| formula | symmetry | case | method | remark | result |
|---|---|---|---|---|---|
| ordered Hf$_{0.5}$Zr$_{0.5}$GeO$_{4}$ | I-4 | F incorporated on the O sublattice (site 1 of 2), 1/16 substitution | DFT-PBEsol | - | net spin moment of the cell 1 μB; largest spin moment on one atom 0.235 μB |
| Pd$_{3}$P$_{2}$S$_{8}$ | P-3m1 | In incorporated on the Pd sublattice, 11.1% In-doped | vdW-DF-C09 | - | net spin moment of the cell 0.961 μB; largest spin moment on one atom 0.243 μB |
| Ba$_{2}$SnO$_{4}$ | Pbam | Ga incorporated on the Sn sublattice, 1/4 substitution | optB88-vdW | - | net spin moment of the cell 1 μB; largest spin moment on one atom 0.341 μB |
| fluorite CdF2 | Fm-3m | neutral Cd vacancy, 24-atom cell | DFT-PBE | - | net spin moment of the cell 2 μB; largest spin moment on one atom 0.150 μB |
| beta-BeO | - | Li incorporated on the Be sublattice, 1/16 substitution | DFT (LDA) | doubtful: the moment doesn't fit the electron count, so bands are partly filled on this k-mesh | net spin moment of the cell 0.569 μB; largest spin moment on one atom 0.077 μB |
| ordered GeS$_{0.5}$Se$_{0.25}$Te$_{0.25}$ | Pm | neutral vacant Ge site (site 1 of 4), 32-atom supercell | r²SCAN+rVV10 | doubtful: the moment doesn't fit the electron count, so bands are partly filled on this k-mesh | net spin moment of the cell 1.091 μB; largest spin moment on one atom 0.219 μB |
| ScAlO$_{3}$ | R32 | N incorporated on the O sublattice (next to 2 Al and 2 Sc), 1/24 substitution | DFT-PBE | - | net spin moment of the cell 1 μB; largest spin moment on one atom 0.548 μB |
| ordered Mg$_{0.2}$Zn$_{0.8}$S | R3m | P incorporated on the S sublattice (site 2 of 5), 6.67% P-doped | DFT-r2SCAN | - | net spin moment of the cell 1 μB; largest spin moment on one atom 0.324 μB |
| Na3SbO4 | P2/c | N substituting for O (5-fold site), 6.25% N | DFT-r2SCAN | - | net spin moment of the cell 1 μB |
| TiO$_{2}$ | Imma | Er incorporated on the Ti sublattice, +3% (100) epitaxial strain, dopant fraction 1/10 | DFT-r2SCAN | - | net spin moment of the cell 4 μB; largest spin moment on one atom 3.287 μB |
| CdInAlO$_{4}$ | R3m | Ag incorporated on the Cd sublattice, 1/4 substitution | WC | - | net spin moment of the cell 1 μB; largest spin moment on one atom 0.299 μB |
| half-Heusler LiMgAs | - | neutral Mg-on-Li antisite, 48-atom supercell | vdW-DF2 | doubtful | net spin moment of the cell 0.426 μB; largest spin moment on one atom 0.019 μB |
| ordered Ge$_{0.5}$Si$_{0.5}$O$_{2}$ | Cmmm | Fe incorporated on the Si sublattice, 1/4 substitution | DFT-PBEsol | - | net spin moment of the cell 2 μB; largest spin moment on one atom 1.698 μB |
| GeCrTe$_{3}$ | - | Al incorporated on the Cr sublattice in a sheet, 1/6 substitution | DFT-PBE | - | net spin moment of the cell 15 μB; largest spin moment on one atom 3.537 μB |
| LiCoMnO$_{4}$ | Imma | vanadium incorporated on the Mn sublattice, 1/4 substitution | DFT-PBE | - | net spin moment of the cell 9.958 μB; largest spin moment on one atom 2.539 μB |
| MnZnS$_{2}$ | Cm | neutral interstitial Zn, 32-atom supercell | AM05 | - | net spin moment of the cell 1.954 μB; largest spin moment on one atom 4.337 μB |